First-principles data

| Crystal | Space group | Case | experiment | Functional | Result |
|---|---|---|---|---|---|
| Li<sub>2</sub>O | Fm-3m, No. 225 | - | density = 2013 kg/m³ (298 K), cohesive energy = 3.99 eV per atom (atomization enthalpy at 298 K, from measured heats, thermochemical cycle) | r2SCAN | density ρ 2.08 g/cm^3; atomization energy per atom 3.98 eV/atom |
| Ac<sub>2</sub>AgPO<sub>2</sub> | P6<sub>3</sub>/mmc, No. 194 | - | - | r2SCAN | density ρ 8.30 g/cm^3; E<sub>compound</sub> − E<sub>competing</sub> phases -19 meV per atom; atomization energy per atom 5.61 eV/atom |
| Bi<sub>2</sub>Hf<sub>31</sub>Ti<sub>11</sub>O<sub>88</sub> | P1, No. 1 | - | - | r2SCAN | density ρ 8.99 g/cm^3; E<sub>compound</sub> − E<sub>competing</sub> phases 44 meV per atom; atomization energy per atom 7.33 eV/atom |
| TiTa<sub>15</sub>Pt<sub>16</sub>Ga<sub>16</sub> | I-43m, No. 217 | - | - | r2SCAN | density ρ 13.34 g/cm^3; E<sub>compound</sub> − E<sub>competing</sub> phases 11 meV per atom; atomization energy per atom 6.12 eV/atom; density of states at the Fermi level 0.34 per eV per atom |
| ScGe2 | Cmcm | - | - | r2SCAN | density ρ 5.72 g/cm^3; atomization energy per atom 4.50 eV/atom; density of states at the Fermi level 0.37 per eV per atom |
| Cs2PtTe2S | P1 | - | - | r2SCAN+rVV10 | density ρ 5.83 g/cm^3; E<sub>compound</sub> − E<sub>competing</sub> phases 28 meV per atom; atomization energy per atom 3.54 eV/atom |
| Zr<sub>8</sub>Co<sub>7</sub>Bi<sub>8</sub> | F-43m, No. 216 | - | - | r2SCAN | density ρ 9.94 g/cm^3; E<sub>compound</sub> − E<sub>competing</sub> phases 43 meV per atom; atomization energy per atom 4.59 eV/atom; density of states at the Fermi level 0.34 per eV per atom |
| ScMg<sub>7</sub> | Fm-3m, No. 225 | non-spin-polarized | - | r2SCAN | density ρ 1.93 g/cm^3; density of states at the Fermi level 0.782 per eV per atom |